Simulation summary

formula & symmetry & case & method & remark & result \\
\hline
am-InGaZnO4 with a surface OH concentration of 6.9 per nm² & - & Ti atom (in Cl2HOTi; bonded to O and 2 Cl, and to 2 O of the surface) of the adsorbed product of the step O-TiCl3* + H2O → O-TiCl2(OH)* + HCl (earlier: TiCl4 binds at O-H and loses Cl as HCl), areal coverage of 0.86 per square nanometer & HSE06 ΔSCF on r²SCAN+rVV10 geometries & its lab check passed, but had no case like this; one small patch, and a learned potential made the glass; the surface is metastable, as it has a lower form; its calibration, in a metal, may not carry over; the product may have lower forms; less sure, as electrons probably drifted into a level that the hole pulls down; less sure for a transition metal in a compound & Ti 2p3/2 binding energy (referenced to the vacuum level of the adsorbate-free surface, calibrated to one measured line) 462.95 eV \\
NbP (niobium phosphide) & I41md & free-standing (100) slab, 0.67 nm thick,, 4 atomic planes, ordered array of 2.6 F adatoms per nm² on the upper surface, at 300 K, current flow in the [010] direction & PBEsol + non-self-consistent spin-orbit coupling on rescaled r²SCAN geometries & not checked against measurements & ballistic conductance per unit width for a Fermi level shift of -0.2 eV 3.83 G₀/nm; ballistic conductance per unit width for a Fermi level shift of -0.1 eV 3.29 G₀/nm; ballistic conductance per unit width for a Fermi level shift of +0.1 eV 3.71 G₀/nm; ballistic conductance per unit width for a Fermi level shift of +0.2 eV 3.06 G₀/nm \\
graphene-supported Zn_2 cluster & - & most favorable adsorption geometry found, cluster unreacted with the surface & r²SCAN+rVV10 & this method missed its lab check & E_b/n relative to isolated adatoms (positive = attractive) 0.05 eV; E_detach (one atom to an isolated adatom) 0.10 eV; ΔE per atom relative to bulk metal 1.49 eV; E_b/n relative to isolated gas-phase atoms (positive = bound) 0.19 eV \\
N-vacancy defect near the interface between Al2O3 and Al0.25Ga0.75N(0001) & - & 0.9-Å depth in Al0.25Ga0.75N relative to interface 2, (000-1) (N-polar) Al0.25Ga0.75N face adjoining Al2O3, bonded to 1 Al plus 3 Ga atoms & HISS & one site in one model; a metastable level in HSE06; the defect moves or rebonds away from this site; includes a wider rearrangement of the stack; not converged with the cell's size; the same calculation in HSE06 missed its lab check & thermodynamic charge transition level ε(+3/+2) referenced to the Al0.25Ga0.75N valence band maximum 2.06 eV \\
corundum (alumina) & - & O_i–Y_Al, lowest formation energy configuration for each q & HSE06 & not checked against measurements & (+/0) thermodynamic transition level above the valence band edge 1.20 eV; ∂(ε(+1/0) − E_VBM)/∂P 6 meV/GPa; rate of change with pressure of E_C − E_T for the (+1/0) level 45 meV/GPa \\
germanium (100) surface in the 2×1 reconstruction with one hydrogen atom at each end of every dimer & - & etch step (*Ge)2(*GeH)Ge(OH) + H2O(g) → (*Ge)2Ge(OH)2 + *GeH2 (H2O breaking the Ge-Ge dimer bond), 1.28 nm² surface cell & transition-state theory on HSE06-D3(BJ)//r²SCAN+rVV10 with a ωB97M-V cluster correction & r2SCAN+rVV10 missed its lab check on barriers & log10 of the elementary-step rate per free surface site in s⁻¹ from the gas at p = 1 Torr and T = 25 °C -13.1; log10 of the elementary-step rate per free surface site in s⁻¹ from the gas at p = 1 Torr and T = 250 °C -6.5; log10 of the elementary-step rate per free surface site in s⁻¹ from the gas at p = 1 Torr and T = 600 °C -2.9; log₁₀[k(25 °C)/s⁻¹] for reaction from the adsorbed complex -10.2; log₁₀[k(250 °C)/s⁻¹] for reaction from the adsorbed complex -0.8; log₁₀[k(600 °C)/s⁻¹] for reaction from the adsorbed complex 4.2 \\
otherwise clean InSb(110) surface & - & reaction C2H5* + H* → C2H6(g) (recombinative desorption) at two top atoms that face each other across a trough (In-C2H5 and Sb-H), 1.80 nm² surface cell & rev-vdW-DF2//r²SCAN+rVV10 & not checked against measurements & reaction energy to the separated products -1.06 eV; ΔE_rxn (adsorbed products, before desorption) -1.27 eV; energy required to desorb the gaseous product 0.21 eV \\
amorphous SiO2 capped with amorphous Al2O3 & - & O atom (bonded to 2 Al at 1.68 to 1.74 Å with an angle of 125°; 2.1 Å from the defect's centre; 1.7 Å into the amorphous Al2O3 from the interface) at an O vacancy (charge +2; 0.5 Å into the amorphous Al2O3 from the interface) in a stack & HSE06 ΔSCF & atoms' shifts narrowly missed their lab check; one small model of the interface; includes a wider rearrangement of the stack & ΔE_B(O 1s) relative to the same atom in the defect-free system -1.52 eV \\
surface reaction SiHCl3* → SiCl3* + H* over NiSi(111) (Ni/Si termination) at an iPr-dad coverage of 0.6 per nm² & - & 1.54 nm² cell, iPr-dad: 1,4-diisopropyl-1,4-diazabutadiene & harmonic transition-state theory on rev-vdW-DF2 & this method missed its lab check on clean surfaces' barriers; may be too fast, as any rise to the separated fragments isn't counted & decadic logarithm of the forward rate coefficient in s⁻¹ at 200 °C 9.2; decadic logarithm of the forward rate coefficient in s⁻¹ at 300 °C 9.7; decadic logarithm of the forward rate coefficient in s⁻¹ at 400 °C 10.0; log10 of the reactive sticking coefficient at 300 °C, neglecting site blocking by the layer -2.0 \\
wurtzite gallium nitride & - & Mg_Ga–Cd_Ga, charge 0, spin 1, about Cs symmetry, nucleus: Cd with 4 N at 2.12 to 2.21 Å, part of the defect, 2.21 Å from the atom with the most spin & r²SCAN on HSE06 geometries & the isotropic part lacks core polarization & Fermi contact coupling constant of ¹¹¹Cd 293 MHz; axial hyperfine parameter b of ¹¹¹Cd (defined by A∥ = a + 2b) 15.5 MHz \\
ZrSi2 & Cmcm & free-standing 0.59 nm diameter [100] nanowire, 6 atoms per repeat, as Zr2Si4, 300 K, current along the wire & RPBE on rescaled r²SCAN geometries & not checked against measurements & conductance in the ballistic limit 2.95 G₀; ballistic conductance per unit cross-sectional area 0.828 ×10¹⁵ S/m²; bulk-normalized ballistic conductance per area 2.43; relative conductivity σ/σ_bulk (constant-τ approximation, same τ for both) 1.59; G↑/(G↑ + G↓) in the ballistic limit (↑ = majority spin) 42 % \\
an O vacancy near the interface of monoclinic HfO2(001) on amorphous SiO2 & - & 0.8 Å into the monoclinic HfO2 from interface 2 & HISS & one site in one model; a metastable level in HSE06; the defect moves or rebonds away from this site; the same calculation in HSE06 missed its lab check & Fermi level above the monoclinic HfO2 VBM at which charge states +2 and +1 have equal formation energy 5.16 eV; Fermi level above the monoclinic HfO2 VBM at which charge states +1 and 0 have equal formation energy 4.87 eV \\
reaction Ru(Me-amd)2(CO)2* + O* → Ru(Me-amd)2(CO)* + CO2* on Ru(0001) precovered with 7.5 O per nm² & - & 1.59 nm² cell, Me-amd: N,N'-dimethylacetamidinate & harmonic transition-state theory on rev-vdW-DF2 & this method missed its lab check on clean surfaces' barriers; the barrier may be far too high, as the path may not begin at the reactant's lowest pose; the barrier may be too low, as DFT didn't follow the whole path; DFT didn't follow the whole path; may be too fast, as any rise to the separated fragments isn't counted & log10 of the forward reaction rate per site in s⁻¹ at unit coverages and 200 °C -6.7; log10 of the forward reaction rate per site in s⁻¹ at unit coverages and 300 °C -3.2; log10 of the forward reaction rate per site in s⁻¹ at unit coverages and 400 °C -0.7 \\
amorphous In-Ga-Zn oxide (In:Ga:Zn = 1:3:2) & - & Zn atom (bonded to 4 O; 3.90 Å from the defect) at interstitial H (charge +1; as a hydroxyl; nearest metals Ga at 2.3 Å, Ga at 2.4 Å, Zn at 2.5 Å, Zn at 2.9 Å and Ga at 3.1 Å) & r2SCAN & not checked against measurements; a learned potential made the glass; includes a lasting rearrangement of the glass; without the cell's charged background, about 0.2 eV higher per unit of positive charge; with the core hole its sign may differ & initial-state Zn 1s core-level binding energy shift relative to the Zn average in the defect-free film -0.12 eV; initial-state zinc 1s core-electron binding energy minus that of the same atom without the defect 0.01 eV \\
fluorinated monoclinic HfO2(-111), with 18.3 F per nm² & - & Cl atom (bonded to Ta; Cl-Ta 2.26 Å; one of 2 alike) of intact adsorbed TaCl5, coverage 0.76 per nm² & r²SCAN ΔSCF on r²SCAN+rVV10 geometries & not checked against measurements; the surface is metastable, as it has a lower form; partly dissociated, with a bond stretched by over 18%; a bond of the surface opens & Cl 2p3/2 BE shift from the 5-atom average of Cl bonded to Ta in gas-phase TaCl5 0.51 eV; ΔE_IS(Cl 2p3/2) relative to Cl bonded to Ta in gaseous TaCl5, averaged over 5 such Cl atoms 1.33 eV; final-state (screening) contribution to the Cl 2p3/2 binding-energy shift relative to Cl bonded to Ta in gaseous TaCl5, averaged over 5 such atoms -0.82 eV \\
the reaction Ru(Me-amd)2(CO)2* → Ru(Me-amd)2(CO)* + CO* on Al-terminated RuAl(100) precovered with 2.5 CH3 per nm² & - & 1.61 nm² cell, Me-amd: N,N'-dimethylacetamidinate & rev-vdW-DF2 & this method missed its lab check on clean surfaces' barriers; the barrier may be far too high, as the path may not begin at the reactant's lowest pose; the saddle has no imaginary mode on a rigid slab; DFT didn't follow the whole path & transition-state energy relative to the adsorbed reactant 1.18 eV; change in transition-state energy from the clean surface, with both energies relative to the gas -0.33 eV \\